Calculated properties

crystal  space group  system  method  remark  result
TiMoTaO6  P-31c  -1.5% uniaxial strain along [11-20]  SevenNet-0 (machine-learned potential)  -  energy relative to the unstrained structure 1.500 meV per atom; uniaxial stress (tension positive) -2.711 GPa
triclinic PdInF6  P-1, #2  [100] axis strained uniaxially by +1.2%  DFT-r2SCAN  -  energy relative to the unstrained structure -0.098 meV per atom; uniaxial stress (tension positive) 0.317 GPa
tetragonal SnPb2Si13  P-42m, #111  (001) biaxial strain, ε_∥ = +2.4%, ε_⊥ = 0  PET-MAD-S 1.6 (machine-learned potential)  -  energy relative to the unstrained structure 13.10 meV per atom; average in-plane stress (tensile positive) 3.611 GPa
tetragonal LaCrCl2F4  I4/mmm, #139  (001)-plane biaxial strain: +2%  MACE-MPA-0 (machine-learned potential)  -  energy relative to the unstrained structure 10.04 meV per atom; average in-plane stress (tensile positive) 3.180 GPa
rhombohedral InGa2B2Bi5  R3m, #160  (0001)-plane biaxial strain: +2.4%  DFT-r2SCAN  doubtful  energy relative to the unstrained structure 8.728 meV per atom
chalcopyrite CdSnP2  I-42d, #122  (001)-plane biaxial strain: +3%  DFT-r2SCAN  -  energy relative to the unstrained structure 10.91 meV per atom; average in-plane stress (tensile positive) 2.266 GPa
tetragonal MgCd2Hg2Te5  I-4m2, #119  [001] axis strained uniaxially by -1%  DFT-PBEsol  -  energy relative to the unstrained structure 0.236 meV per atom; uniaxial stress (tension positive) -0.212 GPa
rhombohedral LuCuO2  R-3m, #166  [1-100] axis strained uniaxially by -2.4%  MACE-MPA-0 (machine-learned potential)  -  energy relative to the unstrained structure 4.092 meV per atom; uniaxial stress (tension positive) -3.668 GPa
cubic NaSrHgBi  F-43m, #216  (001)-plane biaxial strain: -1.5%  PET-MAD-S 1.6 (machine-learned potential)  -  energy relative to the unstrained structure 2.482 meV per atom; average in-plane stress (tensile positive) -0.849 GPa
tetragonal MoMnAs  P4/nmm, #129  [100] axis strained uniaxially by -3%  PET-OMat-S (machine-learned potential)  -  energy relative to the unstrained structure 1.603 meV per atom; uniaxial stress (tension positive) -1.060 GPa
α-As2Te3  C2/m  -0.8% biaxial strain in the (100) plane  rev-vdW-DF2  -  energy relative to the unstrained structure 0.958 meV per atom; average in-plane stress (tensile positive) -0.657 GPa
orthorhombic NiPdIn2  Pmm2, #25  (001)-plane biaxial strain: -0.5%  MACE-MPA-0 (machine-learned potential)  -  energy relative to the unstrained structure 0.446 meV per atom; average in-plane stress (tensile positive) -0.861 GPa
tetragonal BaWO4  -  (100)-plane biaxial strain: +1%  DFT-PBEsol  -  energy relative to the unstrained structure 0.484 meV per atom; average in-plane stress (tensile positive) 0.728 GPa
Na2CN2  C2/m  -1% biaxial strain in the (001) plane  DFT-HSE06  -  energy relative to the unstrained structure 0.874 meV per atom; average in-plane stress (tensile positive) -0.963 GPa
bcc Cr  -  (001)-plane biaxial strain: -1%  MEAM (force field)  -  energy relative to the unstrained structure 2.887 meV per atom; average in-plane stress (tensile positive) -3.886 GPa
monoclinic HgInAs  C2/m, #12  +2.4% [001] uniaxial strain, lateral dimensions fixed  MACE-MPA-0 (machine-learned potential)  doubtful  energy relative to the unstrained structure 2.384 meV per atom; uniaxial stress (tension positive) 1.075 GPa